Crystal	Symmetry	Case	Functional	Remark	Result
monoclinic ZrO$_{2}$	P2$_{1}$/c, #14	oxygen vacancies, fourfold O site, neutral, 1e20 defects/cm³, axes a < b < c	HSE06 (partly with r2SCAN force constants) + T-matrix and Boltzmann transport	the same calculation in r2SCAN missed its lab check; the host's anharmonic force constants fit less well than usual; a lower structure may have been missed; this charge state may not be the stable one	lattice thermal conductivity at 300 K (along a) 10.3 W/(m K); lattice thermal conductivity at 300 K (along b) 11.2 W/(m K); lattice thermal conductivity at 300 K (perpendicular to a and b) 9.04 W/(m K)
antiparallel bilayer CdCl$_{2}$ with AbC AcB stacking	-	sites lettered from the bottom, anions in capitals	DFT (LDA)	not checked against measurements	valence band maximum relative to the vacuum above -7.962 eV; conduction band minimum relative to the vacuum above -4.258 eV
tetragonal ordered AlSb$_{0.5}$As$_{0.5}$	P$\bar{4}$m2, #115	Se$_\text{Sb}$, an ordered alloy	r2SCAN+rVV10 with HSE06 band edges + a hydrogenic model with r2SCAN's band mass	spin-orbit coupling matters here, and is left out; this method missed its lab check	transition level above valence band (+1/0) 1.31 eV; transition level below conduction band (+1/0) 0.02 eV
SiCl4 adsorbed on Si-terminated CoSi2(111) precovered with 2.7 Me-amd per nm²	-	1.49 nm² cell, Me-amd: N,N'-dimethylacetamidinate	RPBE//rev-vdW-DF2	the same calculation in rev-vdW-DF2 missed its lab check on clean surfaces; the layer has a lower arrangement that the search missed; the clean surface's cell may differ in width	change in adsorption energy from the clean surface (positive if weaker) -0.38 eV
cubic Cu	Fm$\bar{3}$m, #225	(100) cleavage through a layer of substitutional Pd on Cu sites, 3.92 Pd per nm² or 1 per 4 primitive cells of the plane, neutral cell, cut between atomic planes 1.79 Å apart	PBEsol on rescaled r2SCAN geometries	not checked against measurements	relaxed work of separation (both faces together) 3.62 J/m²
bare Ru(0001)	-	C atom (bonded to 2 H, N and C; C-N 1.45 Å, C-C 1.53 Å) of intact adsorbed Zr(NEtMe)4, coverage 0.63 per nm²	RPBE ΔSCF on r2SCAN+rVV10 geometries	its lab check passed, but had no case like this; the hole is probably overscreened in this small cell; a charge-transfer final state, so the main line may lie higher	core-level C 1s binding energy (from the Fermi level, calibrated to one measured line) 286.05 eV
trigonal V$_{2}$N	P$\bar{3}$1m, #162	Ti in solid solution, rich limits set by the pure elements or spontaneous vacancies, ignoring other compounds	optB86b-vdW on r2SCAN geometries	not checked against measurements; this route is in doubt	equilibrium activation energy of diffusion as an interstitial, from its most stable site (V-rich) 6.53 eV; equilibrium activation energy of diffusion as an interstitial, from its most stable site (N-rich) 8.17 eV
V_O near the a-HfO$_{2}$/a-Al$_{2}$O$_{3}$ interface	-	0.1 Å into the amorphous Al2O3 from interface 1, total charge +2, reaction: H in the O vacancy + H on a nearby anion → the vacancy + H2	hybrid DFT (HSE06)	one path at one site in one model; the vacancy has moved by the end; not checked against measurements	reverse barrier 1.28 eV; reaction energy (final less initial state) -0.87 eV
an extra Co atom in phosphosilicate glass with one P to eight Si	-	charge +2, Fermi level at mid-gap, mean over cells' lowest sites	r2SCAN+rVV10 on r2SCAN geometries	not checked against measurements; the glass is a bond-switching model	solution energy (against bulk Co) 2.89 eV; solution energy (against a free Co atom) -2.01 eV
organosilicate glass (SiCOH) with CH3/Si = 1 (Si$_{22}$C$_{22}$O$_{33}$H$_{66}$ model)	-	reaction Si-O + CH3OH → Si-OCH3 + H-O of one molecule with one Si-O bond, at one 1.63 Å bond picked as typical, with the attacked Si bonded to 3 O and 1 C, and the leaving O to 2 Si at an angle of 148° to the bond	rev-vdW-DF2 on r2SCAN+rVV10 geometries	the same calculation in r2SCAN+rVV10 missed its lab check on reaction energies; the glass is a bond-switching model	reaction energy (from the free gas and the empty glass, negative if favourable) 0.19 eV
orthorhombic RhSi	Pnma, #62	vacancy-mediated Ir diffusion, starting from Ir on Si's site and a vacancy of Si, whose lowest pair has Ir moved to Rh's site, axes b < a < c	DFT (r2SCAN)	-	Bader charge of Ir (at the transition state) -0.77 e; magnetic moment of Ir (at the transition state) 0 μB; relaxation volume (at the transition state) 3.3 Å³; shortest Ir-Si distance (at the transition state) 2.23 Å; shortest Ir-Rh distance (at the transition state) 2.56 Å
non-crystalline In$_{2}$O$_{3}$	-	In atom (bonded to 5 O; 2.45 Å from the defect) at an O vacancy (charge 0; the missing O was bonded to 4 In; nearest metals In at 1.9 Å, In at 2.0 Å, In at 2.4 Å, In at 2.5 Å and In at 3.6 Å)	DFT (r2SCAN)	such values missed their lab check, which had only other elements; a learned potential made the glass; it may ionize in a larger cell	quadrupole coupling C_Q of ¹¹⁵In 180 MHz; field-gradient asymmetry η 0.80